First-principles data

second transition state in the aqueous cleavage of the Si-N bond of Si(NH2)2(OH)-NHSiH3 (a cluster model of silicon nitride) by water (helped by H2PO4⁻), 3 further explicit waters, etchant at 1 mol/L, associative path; at this point: 2 H transfers
functional: B3LYP-D4/C-PCM
Si–N(leaving group) distance: 1.732 angstrom
abs(ν_imag): 1002 cm⁻¹

the fourth transition state in the aqueous cleavage of the Si-N bond of Si(NH2)3-NHSi(OH)3 (a cluster model of silicon nitride) by HF with H3O⁺, 3 further explicit waters, etchant at 1 mol/L, its parts already together, associative path; at this point: H transfer
functional: B3LYP-D4/C-PCM
Si–N(leaving group) distance: 1.770 angstrom
abs(ν_imag): 552 cm⁻¹

second intermediate in the aqueous cleavage of the Si-N bond of Si(NH2)-NH at a corner of the cage Si4(NH)6, whose other corners bear H (a cluster model of silicon nitride) by F⁻, 3 further explicit waters, etchant at 1 mol/L, associative path; at this point: adduct
functional: B3LYP-D4/C-PCM
Si–N(leaving group) distance: 1.775 angstrom
new-bond length d(Si–F): 1.728 angstrom
angle between the newly formed bond and the leaving-group bond: 93 °

gas-phase reaction Hf(N(CH3)2)4 + cyclo[NHSiH2NHSiH2] → Hf(NHSiH2NHSiH2N(CH3)2)(N(CH3)2)3, second reactant: a molecular model of a silazane ring of two Si; surface modeled: silicon nitride
functional: ωB97X-D3(BJ)
remark: a structure keeps a stray imaginary mode
second reactant's reacting Si–N bond length: 1.73 angstrom
Mayer bond order of the second reactant's reacting silicon–nitrogen bond: 1.05
net atomic charge of the reacting Si in reactant 2 by Hirshfeld partitioning: 0.42 e

TS1 of aqueous Si-N scission by HF2⁻ (silicon nitride modeled as the cluster Si(NHSiH3)2F-NHSiH3), 3 further explicit waters, etchant at 1 mol/L, associative path; at this point: Si-F forms
functional: B3LYP-D4/C-PCM
Si–N(leaving group) distance: 1.729 angstrom
abs(ν_imag): 65 cm⁻¹
length of the forming Si–F bond: 2.534 angstrom
entering group–reaction centre–leaving group angle: 81 °

TS2 of aqueous Si-N scission by H2PO4⁻ (silicon nitride modeled as the cluster Si(NH2)3-NHSiH3), 3 further explicit waters, etchant at 1 mol/L, associative path; at this point: H transfer
functional: B3LYP-D4/C-PCM
Si–N(leaving group) distance: 1.897 angstrom
abs(ν_imag): 909 cm⁻¹

third intermediate in the aqueous cleavage of the Si-N bond of Si(NH2)3-NHSi(CH3)3 (a cluster model of SiCN) by HF, 3 further explicit waters, etchant at 1 mol/L, associative path; at this point: adduct
functional: B3LYP-D4/C-PCM
Si–N(leaving group) distance: 2.056 angstrom
new-bond length d(Si–F): 1.719 angstrom
angle between the newly formed bond and the leaving-group bond: 179 °

first intermediate along the reaction coordinate for breaking the Si-N bond of Si(OH)3-NHSiH3 (a cluster representing silicon nitride) with OH⁻ in aqueous medium, 3 further explicit waters, etchant at 1 mol/L, associative path; at this point: adduct
functional: B3LYP-D4/C-PCM
Si–N(leaving group) distance: 1.743 angstrom

second intermediate minimum along the reaction coordinate for Si–N scission by H2SO4 in the water-solvated silicon nitride model cluster SiF3-NHSiH3, 3 further explicit waters, etchant at 1 mol/L, its parts already together, associative path; at this point: adduct
functional: B3LYP-D4/C-PCM
Si–N(leaving group) distance: 1.942 angstrom
new-bond length d(Si–O): 1.675 angstrom
angle between the newly formed bond and the leaving-group bond: 84 °

second transition state in the aqueous cleavage of the Si-N bond of Si(NH2)3-NHBH2 (a cluster model of SiBN) by acid hydrolysis with H3O⁺, 3 further explicit waters, etchant at 1 mol/L, associative path; at this point: 3 H transfers
functional: B3LYP-D4/C-PCM
Si–N(leaving group) distance: 1.778 angstrom
abs(ν_imag): 753 cm⁻¹

the gas-phase reaction Si(CH3)3(N(CH3)2) + HOSiH2OSiH2OH → Si(CH3)3(OSiH2OSiH2OH) + HN(CH3)2, second reactant: a molecular model of a pair of neighbouring silanols; surface modeled: silica
functional: ωB97X-D3(BJ)
bond length r(Si–N) (reactant 1, reacting bond): 1.74 angstrom
first-reactant Mayer bond order for the Si–N bond that undergoes reaction: 1.07
Hirshfeld partial charge on the Si atom of the first reactant: 0.41 e
second reactant's reacting H–O bond length: 0.97 angstrom
Mayer bond order of the second reactant's reacting hydrogen–oxygen bond: 0.93

the reactant complex of the gas-phase reaction Si(CH3)3(N(CH3)2) + HOSiH2OSiH2OH → Si(CH3)3(OSiH2OSiH2OH) + HN(CH3)2, singlet; second reactant: a molecular model of a pair of neighbouring silanols; surface modeled: silica
functional: ωB97X-D3(BJ)
Si–N distance (bond broken in the reaction): 1.77 angstrom
Mayer bond order of the Si–N bond broken in the reaction: 0.91
H–O distance (bond broken in the reaction): 1.00 angstrom
Mayer bond order of the H–O bond broken in the reaction: 0.83
r_Si–O (bond formed during the reaction): 3.78 angstrom
Si-O Mayer bond order (bond formed by the reaction): 0.00